{"formula": "Gd6AsO8", "sg": "#8", "case": "far pair", "xc": "DFT (PBEsol)", "shortest As–As distance [Å]": 3.895}
{"formula": "Pb3SnS4", "sg": "#11", "xc": "HSE06 hybrid DFT", "calculated bandgap energy [eV]": 1.2}
{"formula": "Y2NiAl4Si2", "sg": "I4/mmm", "case": "neutral Y vacancy, 36-atom cell", "xc": "TM", "density of electronic states g(E) within roughly 0.4 eV on either side of the Fermi level [states/eV per atom]": 0.332}
{"formula": "La3Al4Si6", "sg": "#164", "case": "neutral V_La center (12-fold site), 52-atom cell, from the pure elements", "xc": "PET-OMat-S (machine-learned potential)", "formation energy E_f [eV]": 3.8}
{"formula": "AgS2", "sg": "Fmmm", "case": "sheet, 3 layers", "xc": "MVS", "calculated bandgap energy [eV]": 0.0}
{"formula": "Mo3GeSi5", "sg": "#44", "xc": "DFT (PBEsol)", "density of electronic states g(E) within roughly 0.2 eV on either side of the Fermi level [states/eV per atom]": 0.090, "isotropic shear modulus μ (Hill approximation) [GPa]": 182.8, "E_Hill [GPa]": 426.1, "isotropic Poisson ratio (VRH)": 0.166, "vL (polycrystal) [km/s]": 8.169, "speed of sound (shear waves, polycrystal) [km/s]": 5.172}
{"formula": "ordered Rb0.5K0.5MnCl3", "sg": "#65", "xc": "DFT (PBEsol)", "mean atomic volume [Å³ per atom]": 24}
{"formula": "Cr5Fe3", "sg": "#65", "case": "(010) surface, 9.9 Å film", "xc": "EV93", "remark": "doubtful", "vacuum work function [eV]": 4.3}
{"formula": "VRuCoGa", "sg": "#99", "case": "(110) surface, 6.3 Å film", "xc": "DFT (PBEsol)", "vacuum work function [eV]": 4.9}
{"formula": "MoCo2", "case": "film with its surfaces parallel to the (001) planes, about 8 Å thick ({0001} on the underlying hexagonal axes), with Al for the outermost Co", "xc": "r2SCAN meta-GGA", "density of electronic states g(E) within roughly 0.2 eV on either side of the Fermi level [states/eV per atom]": 0.794, "spin polarization ratio near the Fermi energy [%]": -21.48, "maximum local spin moment [Bohr magnetons]": 1.506}
{"formula": "Mg5In2Sn2", "sg": "#12", "xc": "DFT (PBEsol)", "lowest optical-branch frequency at the BZ center (negative for an imaginary mode) [cm⁻¹]": 55.39}
{"formula": "AlSnO3", "sg": "#162", "case": "(11-20) surface, 5.0 Å film", "xc": "MACE-MPA-0+D3(BJ) (machine-learned potential)", "surface energy per unit area [J/m²]": 0.8}
{"formula": "RuNi3Al4", "sg": "#123", "xc": "N12", "remark": "doubtful: it includes the strain energy of another functional's geometry", "ΔHf [eV/atom]": -0.7}
{"formula": "TiNiSi", "sg": "#189", "case": "Ge_Si center (next to 3 Ni and 6 Ti), 1 in 9", "xc": "HSE06 hybrid DFT", "substitution energy [eV]": 0.4}
{"formula": "ordered Cd0.6Hg0.4S0.8Se0.2", "sg": "#22", "case": "Sb_Cd center (site 2 of 2), 1 in 9", "xc": "HSE06 hybrid DFT", "calculated largest Eg near the Fermi energy [eV]": 0.960, "calculated HOMO-LUMO gap [eV]": 0.000}
{"formula": "Co3Ni2Al5", "case": "(101) film, about 11 Å thick ({510} on the underlying cubic axes)", "xc": "r2SCAN meta-GGA", "net spin moment [μB per atom]": 0.2}
{"formula": "Ba2CuO3", "sg": "#71", "case": "Ta_Cu center, 1 in 5", "xc": "r2SCAN+rVV10+SOC", "density of electronic states g(E) within roughly 0.4 eV on either side of the Fermi level [states/eV per atom]": 0.144}
{"formula": "CsAuCdSe2", "sg": "#12", "case": "neutral Cd_Au center, 30-atom cell, from the pure elements", "xc": "SCAN+rVV10", "remark": "doubtful: it includes the strain energy of another functional's geometry", "formation energy E_f [eV]": 0.8}
{"formula": "K2N2Cl", "sg": "#12", "case": "(010) surface, 10.5 Å film", "xc": "r2SCAN meta-GGA", "surface energy per unit area [J/m²]": 0.3}
{"formula": "TiO2-B", "case": "As_O center (site 2 of 4), 1 in 24", "xc": "DD-r2SCANH", "calculated largest Eg near the Fermi energy [eV]": 2.194, "calculated HOMO-LUMO gap [eV]": 1.896, "net spin magnetization integrated over the cell [Bohr magnetons]": 1, "maximum local spin moment [Bohr magnetons]": 0.676, "experiment": "TiO2 (TiO2 (B), C2/m): band gap = 3.0 eV (n-type)"}
{"formula": "UPd2S4", "sg": "#15", "xc": "PBEsol+SOC", "remark": "doubtful: the moment doesn't fit the electron count, so bands are partly filled on this k-mesh", "maximum local spin moment [Bohr magnetons]": 1.482, "largest orbital moment magnitude on any atom [Bohr magnetons]": 2.346}
{"formula": "Hf2NiSi2", "sg": "#127", "case": "(100) surface, 9.2 Å film", "xc": "DFT (PBEsol)", "vacuum work function [eV]": 3.7}
{"formula": "RuAl2", "sg": "#139", "case": "Nb_Al center, 1 in 18", "xc": "Hartree-Fock", "net spin magnetization integrated over the cell [Bohr magnetons]": 2, "maximum local spin moment [Bohr magnetons]": 1.344}
{"formula": "La2CoGe2", "sg": "#12", "case": "Y_La center (11-fold site), 1 in 12", "xc": "DFT (PBEsol)", "substitution energy [eV]": 0.0}